Task: estimate the PBEsol result for the (010) surface of TlBS3 [P21/c] (11.8 Å film).
Answer: surface energy 0.08 J/m2

Measurements on Al (fcc, Fm-3m) find a mean surface energy of 1.1 J/m².
Task: estimate the WC result for the (1 1 0) facet of Al [Fm-3m] (film 11.4 angstroms in thickness).
Answer: surface energy 1.10 J/m2

Task: estimate the PBEsol result for the (100) surface of Sn3Ge2 [P4/mbm] (4.0 Å film) (remark: doubtful: it includes the strain energy of another functional's geometry).
Answer: surface energy 0.53 J/m2

Task: estimate the LDA result for the (010) surface of NiPdGe2 [Pmn21] (11.3 Å film) (remark: doubtful: it includes the strain energy of another functional's geometry).
Answer: surface energy 1.85 J/m2

Task: estimate the MACE-MPA-0 (machine-learned potential) result for the (110) surface of HfZrO4 [I41/a] (7.1 Å film).
Answer: surface energy 0.89 J/m2

Q: What does r2SCAN+SOC give for the (100) surface of HfZrCu [I4mm] (4.7 Å film) (remark: doubtful: it includes the strain energy of another functional's geometry)?
A: The surface energy is 2.10 J/m2.

Q: What does r²SCAN give for the (0 0 1) facet of MgC2 [I4/mmm] (film 8.4 angstroms in thickness)?
A: The surface energy is 1.09 J/m2.

Task: estimate the PET-MAD-S 1.6 (machine-learned potential) result for the (1 0 0) facet of MoGeSi [Cmmm] (film 9.3 angstroms in thickness).
Answer: surface energy 1.81 J/m2